| compound | case | method | remark | ¹⁷O NMR quadrupolar coupling parameter C_Q [MHz] | quadrupolar asymmetry |
|---|---|---|---|---|---|
| amorphous InGaZnO4 (cooled at 3 K/ps) | O atom (neighbours Ga at 1.81 Å (which has 4 O), Ga at 1.84 Å (4 O), In at 2.21 Å (6 O); H at 2.24 Å; 2.24 Å from the defect) at an O vacancy holding two H (charge 0; as two H on metals; the missing O was bonded to 2 In and 1 Zn; nearest metals In at 2.0 Å, In at 2.1 Å, Zn at 2.2 Å, Ga at 2.9 Å and Zn at 3.3 Å) | r²SCAN | such values missed their lab check; a learned potential made the glass | 5.23 | 0.49 |